Within PBE+D3(BJ), InAlPSb in P3m1 is found to have a minimum optical phonon frequency ω_min at the Γ point (imaginary modes negative) of 46.92 cm⁻¹. Within r2SCAN, monoclinic CrAgS₂O₈ in C2/m is found to have a highest spin magnetic moment among all atomic sites of 2.870 μ_B. Cr2SeTe in Pmn21 (+1.6% uniaxial strain along [100]) was studied in PBEsol, where its lattice parameter a equals 3.865 Å, its lattice parameter b equals 6.145 Å, its cell parameter along the c axis equals 6.516 Å, its crystallographic density D_x equals 6.664 g/cm^3, its mean distance to the closest neighbouring atom equals 2.629 Å and its distance from selenium to the closest atom in its first coordination shell equals 2.588 Å. tetragonal PbRbI₂Br in P4/mmm was studied in LDA, where its direction-averaged hole mass m_h (harmonic mean) equals 0.112 m_0.